trigonal O6 Rb4 Se1 W1 in No. 143 by DFT-LDA => energy of formation -1.9 eV/atom
hexagonal intermetallic YNi5 in No. 191 by r²SCAN (remark: doubtful: it includes the strain energy of another functional's geometry) => energy of formation -0.3 eV/atom; vs observed: formation enthalpy = -204 kJ/mol (298 K, aluminium solution calorimetry)
monoclinic Al8 As1 In2 P5 Sb4 in No. 8 by GGA-PBE => energy of formation -0.3 eV/atom
orthorhombic Br5 Cl1 Cs2 Pb1 Sn1 in No. 38 by PET-OMAD-S (machine-learned potential) => energy of formation -1.4 eV/atom